Simulation summary

BiCr₂O₈Y (F222) was studied in r2SCAN+U, where its electron effective mass for density of states calculations equals 8.5 mₑ, its N_C (300 K) equals 6.3e+20 cm⁻³, its separation between the lowest conduction band and the next one of the same spin equals 0.02 eV, its separation between the spin-up and spin-down conduction band minima equals 0.81 eV, its hole effective mass equals 2.9 mₑ and its effective hole mass for density of states calculations equals 2.0 mₑ.